{"formula": "K2NiF4-type distrontium titanate", "xc": "optB88-vdW", "remark": "doubtful: the result may have an error that comes from the set-up or the analysis", "lowest optical-branch frequency at the BZ center (negative for an imaginary mode) [cm⁻¹]": -107.5}
{"formula": "rutile (titanium(IV) oxide)", "case": "biaxial ε∥ = -0.5%, (001) plane", "xc": "LDA", "lowest optical-branch frequency at the BZ center (negative for an imaginary mode) [cm⁻¹]": 95.88}
{"formula": "LiNbO2", "sg": "P63/mmc", "xc": "LDA", "lowest optical-branch frequency at the BZ center (negative for an imaginary mode) [cm⁻¹]": 77.56}
{"formula": "TaCo2", "sg": "Fd-3m", "xc": "PBEsol", "lowest optical-branch frequency at the BZ center (negative for an imaginary mode) [cm⁻¹]": -66.57}
{"formula": "WO3", "sg": "Pm-3m", "case": "+1% biaxial strain in the (001) plane", "xc": "AM05", "lowest optical-branch frequency at the BZ center (negative for an imaginary mode) [cm⁻¹]": -325.3}
{"formula": "Ta2MoZn", "sg": "Fm-3m", "xc": "r2SCAN", "lowest optical-branch frequency at the BZ center (negative for an imaginary mode) [cm⁻¹]": 122.2}
{"formula": "LaCuOS", "sg": "P4/nmm", "xc": "PBE", "lowest optical-branch frequency at the BZ center (negative for an imaginary mode) [cm⁻¹]": 61.05, "mean high-frequency relative permittivity": 7.368, "mean long-wavelength refractive index": 2.715}
{"formula": "Al2NP", "sg": "R3m", "case": "+1% uniaxial strain along [1-100]", "xc": "r2SCAN", "lowest optical-branch frequency at the BZ center (negative for an imaginary mode) [cm⁻¹]": 162.5}
{"formula": "NiAs-type NiBi", "sg": "P63/mmc", "case": "-2% uniaxial strain along [0001]", "xc": "PBEsol", "lowest optical-branch frequency at the BZ center (negative for an imaginary mode) [cm⁻¹]": 96.43}
{"formula": "gallium monosulfide", "sg": "R3m, no. 160", "xc": "PBE+D3(BJ)", "lowest optical-branch frequency at the BZ center (negative for an imaginary mode) [cm⁻¹]": 71.57}
{"formula": "3R-MoSSe", "sg": "R3m, no. 160", "case": "biaxial ε∥ = -3%, (0001) plane", "xc": "optB88-vdW", "lowest optical-branch frequency at the BZ center (negative for an imaginary mode) [cm⁻¹]": 201.1}
{"formula": "aluminum(III) oxide", "sg": "R3m, no. 160", "case": "(0001)-plane biaxial strain: +1.5%, cell clamped out of plane", "xc": "PBEsol", "lowest optical-branch frequency at the BZ center (negative for an imaginary mode) [cm⁻¹]": 217.4}
{"formula": "In2AlGaP3As", "sg": "Pmm2, no. 25", "case": "at p = 2 GPa", "xc": "r2SCAN", "lowest optical-branch frequency at the BZ center (negative for an imaginary mode) [cm⁻¹]": 66.92, "mean high-frequency relative permittivity": 9.204, "mean long-wavelength refractive index": 3.034}
{"formula": "dilithium carbonate", "sg": "C2/m, no. 12", "xc": "PBEsol", "lowest optical-branch frequency at the BZ center (negative for an imaginary mode) [cm⁻¹]": -125.5, "mean high-frequency relative permittivity": 2.688, "mean long-wavelength refractive index": 1.639, "expt.": "Li2CO3 (monoclinic, C2/c): refractive index 1.43 (at 589 nm, lower of two listed values)"}
{"formula": "Cu2InScO4", "sg": "C2/m, no. 12", "xc": "MACE-MPA-0 (machine-learned potential)", "lowest optical-branch frequency at the BZ center (negative for an imaginary mode) [cm⁻¹]": 80.60}
{"formula": "MgZnSe2", "sg": "P-4m2, no. 115", "xc": "PBEsol", "lowest optical-branch frequency at the BZ center (negative for an imaginary mode) [cm⁻¹]": 68.97}